{"formula": "Pb3Si2C3", "case": "V_C^0 (site 1 of 3) in a sheet, 32 atoms per supercell, pure elements as reference", "xc": "PBEsol", "remark": "doubtful: it includes the strain energy of another functional's geometry", "E_f [eV]": -1.97}
{"formula": "willemite-II trisilicon tetranitride", "xc": "PBEsol", "Voigt–Reuss–Hill shear modulus [GPa]": 145.7, "modulus of elasticity (Hill average) [GPa]": 368.4, "single-crystal elastic constant C11 [GPa]": 373.6, "single-crystal elastic constant C12 [GPa]": 204.1, "single-crystal elastic constant C44 [GPa]": 209.5, "isotropic Poisson ratio (VRH)": 0.264, "expt.": "Si3N4 (phase not stated): shear modulus = 123 GPa; Si3N4 (β, P63/m): Young's modulus = 320 GPa (ceramic, hot-pressed), Poisson's ratio = 0.26 (ceramic, hot-pressed, MgO additive, minor oxynitride and WC inclusions)"}